Computed values

[r2SCAN] amorphous Ga-Zn-O with Ga:Zn = 2:1, O atom (bonded to 2 Ga and 1 Zn; 3.89 Å from the defect) at interstitial H (charge +1; as a hydroxyl; nearest metals Ga at 2.4 Å, Ga at 2.6 Å, Zn at 2.6 Å, Ga at 2.6 Å and Zn at 3.2 Å) (remark: such values missed their lab check; a learned potential made the glass): ¹⁷O quadrupolar coupling constant C_Q = 4.39 MHz, EFG asymmetry parameter η = 0.67
[HSE06 on r²SCAN geometries] amorphous Ga-Zn-O with Ga:Zn = 1:2, O atom (bonded to 4 Zn; 2.67 Å from the defect) at an O vacancy (charge +2; the missing O was bonded to 1 Ga and 3 Zn; nearest metals Zn at 2.1 Å, Zn at 2.3 Å, Zn at 2.5 Å, Ga at 3.1 Å and Zn at 3.3 Å) (remark: such values missed their lab check; a learned potential made the glass; includes a lasting rearrangement of the glass): ¹⁷O quadrupolar coupling constant C_Q = 3.83 MHz
[HSE06 on r²SCAN geometries] am-Ga2O3, O atom (bonded to 3 Ga; 3.32 Å from the defect) at interstitial H (charge -1; as a hydroxyl; nearest metals Ga at 2.4 Å, Ga at 2.5 Å, Ga at 2.8 Å, Ga at 3.0 Å and Ga at 3.0 Å) (remark: such values missed their lab check; a learned potential made the glass; metals trap two of the electrons; includes a lasting rearrangement of the glass): ¹⁷O quadrupolar coupling constant C_Q = 6.56 MHz
[r2SCAN] non-crystalline In–Ga–Zn oxide with [In]:[Ga]:[Zn] = 2:1:3, O atom (bonded to 2 In and 1 Zn; to 3 In and 1 Zn without the defect; 3.57 Å from the defect) at an O vacancy (charge 0; the missing O was bonded to 2 In and 1 Zn; nearest metals Zn at 1.3 Å, In at 2.1 Å, In at 2.2 Å, Ga at 2.9 Å and Ga at 3.0 Å) (remark: such values missed their lab check; a learned potential made the glass): ¹⁷O quadrupolar coupling constant C_Q = 4.46 MHz, EFG asymmetry parameter η = 0.18
[r2SCAN] amorphous In-Ga-O with In:Ga = 2:1, O atom (bonded to 2 In and 2 Ga; 2.93 Å from the defect) at an O vacancy holding two H (charge +2; as one H on metal and a hydroxyl; the missing O was bonded to 2 In and 2 Ga; nearest metals Ga at 1.9 Å, In at 2.2 Å, In at 2.3 Å, Ga at 3.3 Å and Ga at 3.5 Å) (remark: such values missed their lab check; a learned potential made the glass): ¹⁷O quadrupolar coupling constant C_Q = 1.70 MHz, EFG asymmetry parameter η = 0.51
[LAK on r²SCAN geometries] amorphous In-Ga-O with In:Ga = 1:5, O atom (bonded to 1 In and 2 Ga; 2.99 Å from the defect) at an O vacancy holding two H (charge 0; as two H on metals; the missing O was bonded to 3 Ga; nearest metals Ga at 1.9 Å, Ga at 2.0 Å, Ga at 2.1 Å, Ga at 3.7 Å and Ga at 3.9 Å) (remark: such values missed their lab check; a learned potential made the glass): ¹⁷O quadrupolar coupling constant C_Q = 4.94 MHz
[HSE06 on r²SCAN geometries] amorphous In-Ga-Zn oxide (In:Ga:Zn = 4:1:1), O atom (bonded to 3 In and 1 Zn; 2.65 Å from the defect) at interstitial H (charge +1; as a hydroxyl; nearest metals In at 2.7 Å, Zn at 2.7 Å, Zn at 2.8 Å, In at 2.8 Å and In at 2.9 Å) (remark: such values missed their lab check; a learned potential made the glass): ¹⁷O quadrupolar coupling constant C_Q = 3.46 MHz
[LAK on r²SCAN geometries] amorphous In-Zn-O with In:Zn = 2:1, O atom (bonded to 2 In and 2 Zn; 3.45 Å from the defect) at an O vacancy (charge +2; the missing O was bonded to 3 In and 1 Zn; nearest metals In at 2.3 Å, Zn at 2.4 Å, In at 2.7 Å, In at 2.8 Å and In at 3.0 Å) (remark: such values missed their lab check; a learned potential made the glass; includes a lasting rearrangement of the glass): ¹⁷O quadrupolar coupling constant C_Q = -2.51 MHz
[LAK on r²SCAN geometries] non-crystalline In–Ga–Zn oxide with [In]:[Ga]:[Zn] = 1:4:1, O atom (bonded to 1 In, 2 Ga and 1 Zn; to 2 Ga and 1 Zn without the defect; 3.16 Å from the defect) at an O vacancy with one H 3.1 Å away (charge -1; as H on metal; the missing O was bonded to 3 Ga; the metals nearest to the vacant site are Ga at 1.6 Å, Ga at 2.3 Å, Ga at 2.6 Å, Ga at 3.0 Å and Zn at 3.2 Å) (remark: such values missed their lab check; a learned potential made the glass; it may ionize in a larger cell; metals trap two of the electrons, and in HSE06 such forms are almost never as stable as charge +1; includes a lasting rearrangement of the glass): ¹⁷O quadrupolar coupling constant C_Q = -4.01 MHz
[r2SCAN] amorphous In-Zn-O with In:Zn = 1:2, O atom (bonded to 3 In and 1 Zn; 2.76 Å from the defect) at interstitial H (charge +1; as a hydroxyl; nearest metals Zn at 2.2 Å, Zn at 2.5 Å, In at 2.6 Å, In at 2.6 Å and In at 2.8 Å) (remark: such values missed their lab check; a learned potential made the glass): ¹⁷O quadrupolar coupling constant C_Q = 1.08 MHz, EFG asymmetry parameter η = 0.36
[r2SCAN] amorphous In-Ga oxide (In:Ga = 1:2), O atom (bonded to 2 In and 1 Ga; 3.31 Å from the defect) at interstitial H (charge -1; as a hydroxyl; nearest metals Ga at 2.4 Å, Ga at 2.4 Å, Ga at 2.5 Å, Ga at 2.7 Å and In at 2.9 Å) (remark: such values missed their lab check; a learned potential made the glass; metals trap two of the electrons, and in HSE06 such forms are almost never as stable as charge +1; includes a lasting rearrangement of the glass): ¹⁷O quadrupolar coupling constant C_Q = 4.87 MHz, EFG asymmetry parameter η = 0.82
[r²SCAN with semicore states] non-crystalline In–Ga–Zn oxide with [In]:[Ga]:[Zn] = 1:1:2, O atom (bonded to 1 In, 1 Ga and 1 Zn at 1.80 to 2.25 Å), defect-free, quenched sample 7 (remark: such values missed their lab check; a learned potential made the glass): ¹⁷O quadrupolar coupling constant C_Q = 4.86 MHz
[r2SCAN] non-crystalline In–Ga–Zn oxide with [In]:[Ga]:[Zn] = 3:2:1, O atom (bonded to 1 In and 2 Ga; 2.64 Å from the defect) at interstitial H (charge -1; as H on metal; nearest metals In at 1.8 Å, In at 1.9 Å, Ga at 2.9 Å, Ga at 3.0 Å and Ga at 3.1 Å) (remark: such values missed their lab check; a learned potential made the glass; usually not the lowest form at this charge; includes a lasting rearrangement of the glass): ¹⁷O quadrupolar coupling constant C_Q = 6.11 MHz, EFG asymmetry parameter η = 0.82
[LAK on r²SCAN geometries] amorphous In-Zn-O with In:Zn = 1:5, O atom (bonded to 1 In and 3 Zn; 3.39 Å from the defect) at an O vacancy with one H 2.3 Å away (charge -1; as H on metal; the missing O was bonded to 1 In and 4 Zn; the metals nearest to the vacant site are Zn at 1.5 Å, Zn at 1.7 Å, Zn at 2.0 Å, Zn at 2.4 Å and In at 2.4 Å) (remark: such values missed their lab check; a learned potential made the glass; it may ionize in a larger cell; metals trap two of the electrons, and in HSE06 such forms are almost never as stable as charge +1): ¹⁷O quadrupolar coupling constant C_Q = 1.96 MHz
[r2SCAN] amorphous In-Ga-Zn oxide (In:Ga:Zn = 5:1:6), O atom (bonded to 2 In and 1 Zn; 1.87 Å from the defect) at interstitial H (charge -1; as a hydroxyl; nearest metals Zn at 2.3 Å, Zn at 2.6 Å, In at 2.7 Å, In at 2.9 Å and In at 2.9 Å) (remark: such values missed their lab check; a learned potential made the glass; it may ionize in a larger cell; metals trap two of the electrons, and in HSE06 such forms are almost never as stable as charge +1; includes a lasting rearrangement of the glass): ¹⁷O quadrupolar coupling constant C_Q = 4.05 MHz, EFG asymmetry parameter η = 0.67
[HSE06 on r²SCAN geometries] non-crystalline In–Ga–Zn oxide with [In]:[Ga]:[Zn] = 5:1:3, O atom (bonded to 2 In and 2 Zn; 3.00 Å from the defect) at interstitial H (charge +1; as a hydroxyl; nearest metals Zn at 2.6 Å, In at 2.6 Å, In at 2.7 Å, In at 2.7 Å and In at 2.8 Å) (remark: such values missed their lab check; a learned potential made the glass): ¹⁷O quadrupolar coupling constant C_Q = -1.80 MHz